Si(100)-(2×1), with one F on each dimer atom, etch step (*Si)2(*SiF)SiF + Cl2(g) → (*Si)2SiClF + *SiClF (Cl2 breaking the Si-Si dimer bond), 1.18 nm² cell by rev-vdW-DF2//r2SCAN+rVV10 (remark: not checked against measurements) -> adsorption energy before reaction (negative if bound) -0.19 eV